Simulation summary

Crystal	Space group	Method	Weighted hole mobility, the mobility times the density-of-states mass to the power 3/2 [cm²/(V s)]	Hole mobility in the basal plane, where the crystal is tetragonal, trigonal or hexagonal [cm²/(V s)]
zirconium sulfide ZrS₂	P-3m1, #164	PBEsol, with HSE06's band energies	87	14
HgCd2BeTe4	I-42m	PBEsol, with HSE06's band energies	43	110